Calculated properties

Task: estimate the PBEsol result for orthorhombic ordered KMg0.5Zn0.5AuSe2 in C222 (remark: doubtful: the cell and its end members may not have kept one structure).
Answer: energy of mixing from KMgAuSe2 and KZnAuSe2 in the P2/c structure 4.094 meV/atom